tetragonal CaRh2IrC in P4/mmm, no. 123 by r2SCAN → Ir-site Vzz -16.0 ×10²¹ V/m², iridium electric field gradient (EFG) asymmetry parameter 0.00, magnitude of CQ(Ir) 315 MHz, position of the highest-frequency peak in the iridium NQR spectrum 158 MHz
orthorhombic Y3AlO6 in Cmc21, no. 36, interstitial aluminum, at the defect's most favorable μ limit by r²SCAN with HSE06 band edges (remark: further charges may be stable) → defect formation energy at the valence band maximum (q = +2) -3.43 eV, defect formation energy at the valence band maximum (q = +1) 0.60 eV, defect formation energy at the valence band maximum (q = 0) 5.85 eV, defect formation energy at the valence band maximum (q = -1) 11.25 eV
Ba4Ga4Al in P42/n by r2SCAN → ρλ product along the least favorable axis 405 ×10⁻¹⁶ Ω m²
hexagonal carborundum in P63mc, no. 186 by r2SCAN → Fröhlich coupling constant α for electrons 0.372, polaron binding energy for electrons 45 meV, effective mass of the electron polaron 0.51 mₑ
ZrTi2Bi in Cmcm by r2SCAN (remark: The state that began with all its spins parallel has moments of quite other sizes, and lies 26 meV per spin above this order in r2SCAN, which is far less than in the model. So its spins don't follow the model, and none of these values can be relied on) → Néel temperature TN 179 K, magnon bandwidth W 352 meV, lowest magnon propagation speed 28 km s⁻¹
tetragonal MgHgTe2 in I-42d, no. 122, gadolinium on the mercury site by r²SCAN+rVV10 with HSE06 band edges (remark: further charges may be stable; 4f levels left out) → (+1/−1) thermodynamic transition level above the valence band edge 1.58 eV, (+1/−1) thermodynamic transition level below the conduction band edge 0.05 eV
Ba2AuGeSi2 in Fmmm by r2SCAN → Au-site Vzz 41.9 ×10²¹ V/m², gold electric field gradient (EFG) asymmetry parameter 0.40, magnitude of CQ(Au) 554 MHz, position of the highest-frequency peak in the gold NQR spectrum 284 MHz
alpha-quartz-type iron(III) phosphate in P3121, no. 152 by r²SCAN with spin–orbit coupling → μ_orb of Fe (spins ∥ c) 0.014 μB, iron orbital moment m_orb for S ∥ a 0.014 μB
tetragonal Sc4FeRh5 in P4/mmm, no. 123 by r²SCAN with spin–orbit coupling → μ_orb of Fe (spins ∥ c) 0.070 μB, iron orbital moment m_orb for S ∥ a 0.061 μB
tetragonal TiGeO3 in I4/m, no. 87 by r²SCAN+U with spin–orbit coupling → intrinsic carrier conc. (T = 900 K) 6.5e+14 cm^-3
rhombohedral Sc4CoRhCu2 in R-3m, no. 166 by r2SCAN → Weiss temperature θW 144 K
Ta4MnNi in I422 by r²SCAN with spin–orbit coupling → μ_orb of Ta (spins ∥ c) -0.006 μB, μ_orb of Mn (spins ∥ c) -0.004 μB, μ_orb of Ni (spins ∥ c) 0.015 μB, tantalum orbital moment m_orb for S ∥ a -0.014 μB
orthorhombic CsRb2IrCl6 in Pmmn, no. 59, 193Ir Mössbauer effect by r²SCAN+rVV10 → quadrupole splitting ΔEQ of Ir 0.11 mm/s, Ir-site Vzz 0.73 ×10²¹ V/m², iridium electric field gradient (EFG) asymmetry parameter 0.03
tetragonal SrMgAu in P4/nmm, no. 129, 197Au Mössbauer effect by r2SCAN → quadrupole splitting ΔEQ of Au -0.54 mm/s, Au-site Vzz -5.06 ×10²¹ V/m², gold electric field gradient (EFG) asymmetry parameter 0.00
monoclinic La2MgCrO6 in C2/m, no. 12 by r²SCAN with spin–orbit coupling → magnetic anisotropy energy (MAE) 0.0098 meV per magnetic atom
orthorhombic Ba2VN3 in Cmce, no. 64, nickel on the vanadium site, at the defect's most favorable μ limit by r²SCAN with HSE06 band edges → defect formation energy at the valence band maximum (q = +2) 0.04 eV, defect formation energy at the valence band maximum (q = +1) 0.51 eV
PdIrO4 in P2/m by r2SCAN → N(EF) with SOC 0.23 per eV per atom
monoclinic NiAu2AlO6 in C2/c, no. 15 by r²SCAN+U → Au-site Vzz 12.9 ×10²¹ V/m², gold electric field gradient (EFG) asymmetry parameter 0.71
a-Ti33.33O66.67, platinum at an interstitial site by HSE06 (remark: this method missed its lab check; a learned potential made the glass; only 2 of 6 sites gave a value) → std. dev. over sites, vertical level vs. VBM, +4 → +3 0.63 eV
Sc2Ir5GeSi2 in P4/mbm by r2SCAN → silicon electric field gradient (EFG) asymmetry parameter 0.24
cubic CrCo in Pm-3m, no. 221 by r2SCAN → bulk elastic modulus 233 GPa
La2VAgN in P4/mmm by r²SCAN with spin–orbit coupling → μ_orb of Ag (spins ∥ c) -0.008 μB, lanthanum orbital moment m_orb for S ∥ a -0.007 μB, silver orbital moment m_orb for S ∥ a -0.004 μB
C15 ZrMo2, neutral missing zirconium atom, Zr-rich regime by r2SCAN (remark: ends as Mo on Zr's site beside a vacancy of Mo) → ΔM_tot 0.0 μB
trigonal SrPt2CuSi2 in P-3m1, no. 164 by r2SCAN → Pt-site Vzz 9.10 ×10²¹ V/m², platinum electric field gradient (EFG) asymmetry parameter 0.00
orthorhombic ZrCrGe in Pnma, no. 62 by r²SCAN with spin–orbit coupling → μ_orb of Zr (spins ∥ c) -0.011 μB, μ_orb of Cr (spins ∥ c) -0.018 μB, chromium orbital moment m_orb for S ∥ a -0.017 μB
tetragonal Cd5OS4 in I-4m2, no. 119, lithium on the cadmium site, 4e Wyckoff site, (x, y, z) = (0, 0, 0.22) by DD-RSH-CAM (remark: further charges may be stable) → (0/−1) thermodynamic transition level above the valence band edge 1.41 eV, (0/−1) thermodynamic transition level below the conduction band edge 0.86 eV
rhombohedral Na3MnRh3S8 in R-3m, no. 166 by r²SCAN with spin–orbit coupling → orbital magnetic moment of manganese with spins along [−0.32 −0.64 1] 0.001 μB, manganese orbital moment m_orb for S ∥ a 0.005 μB
V6CrAl2 in P-3m1 by r²SCAN with spin–orbit coupling → MAE density 0.037 MJ/m³, magnetic anisotropy energy (MAE) 0.0056 meV per magnetic atom
Cu2HgSiSe4 in I-42m by HSE06 with spin–orbit coupling → intrinsic a-axis conductivity normalised by the relaxation time τ at 600 K 0.00073 ×10¹⁸ per Ω m s, intrinsic a-axis conductivity normalised by the relaxation time τ at 900 K 0.026 ×10¹⁸ per Ω m s, undoped electrical conductivity over relaxation time along the c axis at 600 K 0.00062 ×10¹⁸ per Ω m s, undoped electrical conductivity over relaxation time along the c axis at 900 K 0.021 ×10¹⁸ per Ω m s
tetragonal AgCu2SbS4 in I-42m, no. 121 by HSE06 with spin–orbit coupling → intrinsic σ/τ at 600 K 0.0029 ×10¹⁸ per Ω m s, intrinsic σ/τ at 900 K 0.058 ×10¹⁸ per Ω m s
rhombohedral Pr2Cr3Co14 in R-3m, no. 166 by r2SCAN (remark: 4f moments left out) → log-log slope of magnetic moment versus volume 1.60
interface between NbN and AlGaN2(10-10) by r2SCAN → specific interface energy γi 0.86 J m⁻²